| Crystal | Case | Theory | Frozen-ion elastic constant C33 [GPa] |
|---|---|---|---|
| HfO2 (polar orthorhombic, No. 29) doped with Y and V on 6.25% and 6.25% of the cation sites respectively | stress-free, one Hf28Y2V2O64 SQS, monodomain, 1 = long axis, 3 = polarization direction with fluorite as the nonpolar reference | r²SCAN+rVV10 | 451 |